Computed values

Cu2 Fe1 Mg1 (R3m, No. 160); r2SCAN (remark: the magnetic order is undecided); net spin moment 0.0 μB per atom
TiMn2C2 (P-3m1); r2SCAN; net spin moment 0.8 μB per atom